compound, system, theory, result
hydrogen-terminated Si(001)-2×1 surface, "reaction GaCl3(g) + H* → GaCl2* + HCl(g) (exchange with a surface group; the two bonds swap partners) at a surface Ge atom next to Si, A = 2.36 nm² per surface cell", r2SCAN+rVV10, new Ga-Ge bond length in the product 2.39 Å
"Ge(001)-(2×1):H surface, apart from the reacting sites", "reaction Ga(CH3)3(g) → Ga(CH3)2* + CH3* (dissociative adsorption) at the two atoms of one dimer (bare Ge and bare Ge), A = 2.56 nm² per surface cell", r2SCAN+rVV10, new Ga-Ge bond length in the product 2.43 Å; new C-Ge bond length in the product 1.97 Å